Simulation summary

When O-deficient site (V_O) with added F close to the a-La2O3/a-SiO2 interface (3.1 Å from interface 1 on the amorphous La2O3 side) is calculated with r2SCAN meta-GGA (remark: one site in one model; a lower structure may be missing; not checked against measurements), the binding energy (positive if bound) relative to interstitial F 5.2 Å into the amorphous La2O3 (Fermi level at the VBM of amorphous La2O3) is 0.49 eV and the binding energy (positive if bound) relative to interstitial F 5.2 Å into the amorphous La2O3 (Fermi level at mid-gap of amorphous La2O3) is 0.49 eV.